Calculated properties

compound  case  functional  remark  log10 of the ratio of the uptake rate on Mo(110) to that on AlN at 250 °C
pristine Mo(110) against AlN(0001) whose top-layer Al atoms carry NH2 (75%) or NH3 (25%)  initial uptake of MoCl5 after the inhibitor 3-hexyne (100 Pa; a full layer wherever it stays), precursor pressure of 10 Pa  transition-state theory on optB88-vdW//r²SCAN+rVV10 (no better than guessing on published processes)  r2SCAN+rVV10 missed its lab check on sticking probabilities; first steps on ideal surfaces, not a film's selectivity; this approach missed its lab check on selectivity; uptake on AlN may be too low; uptake on Mo(110) is rough  2.1